{"formula": "Ca3Al2P4", "sg": "C2/c", "case": "Ni_{Al} center, in the growth that favours it most", "xc": "r2SCAN with HSE06 band edges", "defect formation energy at the valence band maximum (q = -3) [eV]": 5.25}
{"formula": "SrGaTaO5", "sg": "C2/c", "case": "Ta_{Ga} center, in the growth that favours it most", "xc": "r2SCAN with HSE06 band edges", "remark": "further charges may be stable", "defect formation energy at the valence band maximum (q = +2) [eV]": -5.97, "defect formation energy at the valence band maximum (q = +1) [eV]": -1.58, "defect formation energy at the valence band maximum (q = 0) [eV]": 3.11}
{"formula": "rock-salt CaSe", "sg": "Fm-3m", "case": "Li on Ca's site, in the growth that favours it most", "xc": "r2SCAN+rVV10 with HSE06 band edges", "remark": "further charges may be stable", "defect formation energy at the valence band maximum (q = +1) [eV]": 1.80, "defect formation energy at the valence band maximum (q = 0) [eV]": 1.17, "defect formation energy at the valence band maximum (q = -1) [eV]": 1.49}
{"formula": "TlTaS3", "sg": "Pnma", "case": "Cl_{S} center, site 4c at 0.25 0.25 0.79, in the growth that favours it most", "xc": "r2SCAN with HSE06 band edges", "defect formation energy at the valence band maximum (q = +1) [eV]": -0.71, "defect formation energy at the valence band maximum (q = 0) [eV]": 0.38}